Calculated properties

YSc$_{2}$InGa$_{2}$N$_{6}$ [Cm, monoclinic] / HSE06 (remark: doubtful: it includes the strain energy of another functional's geometry) / formation energy referenced to the Cm phases of Sc$_{3}$InGa$_{2}$N$_{6}$ and Y$_{3}$InGa$_{2}$N$_{6}$: 29.45 meV per atom